Computed values

CH3CHCHC(CH3)O adsorbed on Al-terminated Ni2Al3(10-11) was studied in detailed balance with unit sticking on optB88-vdW//rev-vdW-DF2 (remark: the same calculation in rev-vdW-DF2 missed its lab check on binding energies), where its log10 of the desorption rate constant in s⁻¹ at 200 °C equals -15.3, its log10 of the desorption rate constant in s⁻¹ at 300 °C equals -9.4 and its log10 of the desorption rate constant in s⁻¹ at 400 °C equals -5.2.
Within detailed balance with unit sticking on optB88-vdW//rev-vdW-DF2, the SiCl<sub>2</sub>F<sub>2</sub> adsorbate on the Si/Ti-terminated Ti<sub>5</sub>Si<sub>3</sub>(0001) facet (remark: the same calculation in rev-vdW-DF2 missed its lab check on binding energies; the program warned about an electronic state) is found to have a log10 of the desorption rate constant in s⁻¹ at 200 °C of -5.8, a log10 of the desorption rate constant in s⁻¹ at 300 °C of -1.9 and a log10 of the desorption rate constant in s⁻¹ at 400 °C of 0.8.
Within detailed balance with unit sticking on optB88-vdW//rev-vdW-DF2, Al(N(CH3)2)2Cp adsorbed on Al/Cu-terminated θ-CuAl2(101) (remark: the same calculation in rev-vdW-DF2 missed its lab check on binding energies; the surface itself rearranges) is found to have a log10 of the desorption rate constant in s⁻¹ at 200 °C of -4.1, a log10 of the desorption rate constant in s⁻¹ at 300 °C of 0.2 and a log10 of the desorption rate constant in s⁻¹ at 400 °C of 3.2.
Within detailed balance with unit sticking on RPBE//rev-vdW-DF2, AlCp adsorbed on Al-terminated NiAl(100) (remark: the same calculation in rev-vdW-DF2 missed its lab check on binding energies; an adsorbate's ring lies on the surface, and has nearly left its metal) is found to have a log10 of the desorption rate constant in s⁻¹ at 200 °C of 3.5, a log10 of the desorption rate constant in s⁻¹ at 300 °C of 6.0 and a log10 of the desorption rate constant in s⁻¹ at 400 °C of 7.8.
the CH<sub>3</sub>N(CH<sub>3</sub>)CH<sub>2</sub>CH<sub>2</sub>NCH<sub>2</sub> adsorbate on the Co/Si-terminated CoSi<sub>2</sub>(110) facet was studied in detailed balance with unit sticking on rev-vdW-DF2 (remark: this method missed its lab check on binding energies), where its log10 of the desorption rate constant in s⁻¹ at 200 °C equals -6.4, its log10 of the desorption rate constant in s⁻¹ at 300 °C equals -1.8 and its log10 of the desorption rate constant in s⁻¹ at 400 °C equals 1.5.
Within detailed balance with unit sticking on optB88-vdW//rev-vdW-DF2, the cyclo[C(CHCHO)CHCHCHCH] surface species on rhodium (100) (remark: the same calculation in rev-vdW-DF2 missed its lab check on binding energies) is found to have a log10 of the desorption rate constant in s⁻¹ at 200 °C of -30.0, a log10 of the desorption rate constant in s⁻¹ at 300 °C of -21.3 and a log10 of the desorption rate constant in s⁻¹ at 400 °C of -15.2.
CH2NH adsorbed on Al/Ru-terminated RuAl(110) was studied in detailed balance with unit sticking on rev-vdW-DF2 (remark: this method missed its lab check on binding energies), where its log10 of the desorption rate constant in s⁻¹ at 200 °C equals -2.5, its log10 of the desorption rate constant in s⁻¹ at 300 °C equals 1.0 and its log10 of the desorption rate constant in s⁻¹ at 400 °C equals 3.5.
Within detailed balance with unit sticking on r2SCAN+rVV10//rev-vdW-DF2, AlH3(N(CH3)3) adsorbed on Pt(111) (remark: the same calculation in rev-vdW-DF2 missed its lab check on binding energies) is found to have a log10 of the desorption rate constant in s⁻¹ at 200 °C of 9.0, a log10 of the desorption rate constant in s⁻¹ at 300 °C of 10.1 and a log10 of the desorption rate constant in s⁻¹ at 400 °C of 10.9.